With TPSS, we obtain for intermetallic Sr3CaRh6Mg2 (space group R3m) (remark: doubtful: it includes the strain energy of another functional's geometry) a ΔH_mix relative to Ca2Rh3Mg (R-3m) and Sr2Rh3Mg (R-3m) of 4.412 meV atom⁻¹.